First-principles data

According to LDA, copper germanate (CuGeO$_{3}$) (space group C2/m) (remark: not the ground state) has an electron effective mass m* of 1.78 m₀.
At the HSE06 level, a (101) film of Mg3RhAg2 (about 9 Å thick (on the ordered crystal's own axes)) (remark: doubtful) shows an electronic density of states near the Fermi level (within about 0.2 eV) of 0.341 states/eV per atom.
According to EAM (force field), TaW$_{2}$ (space group P6$_{3}$/mmc) has a K$_{0}$ of 235 GPa.
According to PBEsol, Ca$_{3}$Pd$_{2}$Au (space group Cmmm) (remark: without LO-TO splitting) has a top zone-centre optical mode of 205 cm^-1.
According to LDA, rock-salt gallium telluride(001) (space group Fm$\bar{3}$m) (11.6-Å-thick slab) has an electronic density of states near the Fermi level (within about 0.2 eV) of 0.379 states/eV per atom.
At the LDA level, neutral interstitial Sc in Sc$_{3}$Se (space group Pnma) (32-atom host supercell, Se-rich regime) (remark: doubtful: it includes the strain energy of another functional's geometry) shows an E$_{f}$ of 2.69 eV.
According to HSE06, Sc$_{3}$Zr(0001) (space group P6$_{3}$/mmc) (7.6-Å-thick slab) has an electronic density of states near the Fermi level (within about 0.2 eV) of 1.257 states/eV per atom.
At the PBEsol+DMFT level, a neutral vacant Sn site (site 1 of 3) in Ba$_{2}$MnPt$_{3}$Sn$_{4}$ (space group P$\bar{4}$m2) (periodic cell with 30 atoms) shows a maximum PM-phase persistent d-shell moment of 3.617 Bohr magnetons and a largest equal-time local magnetic moment of any d shell of 3.732 Bohr magnetons.
According to r2SCAN, a neutral vacant Ti site in TiTaCo$_{3}$Cu (space group R3m) (periodic cell with 24 atoms) has an electronic density of states near the Fermi level (within about 0.4 eV) of 0.975 states/eV per atom, a spin polarisation of the electronic states near the Fermi level of -10.50 %, a total magnetic moment per cell of 12.18 Bohr magnetons and a largest on-site spin moment of 1.575 Bohr magnetons.
At the PBEsol level, WCrMn$_{4}$ (space group F$\bar{4}$3m) shows an electronic density of states near the Fermi level (within about 0.4 eV) of 1.350 states/eV per atom.
At the LDA level, potassium chromium disulfide (KCrS$_{2}$) (space group P$\bar{3}$m1) shows a calculated bandgap energy of 0.86 eV.
According to r2SCAN+rVV10, a neutral Re-on-S antisite (site 4 of 4) in W2VReS8 (space group Imm2) (24-atom cell, from the pure elements) has an E$_{f}$ of 5.95 eV.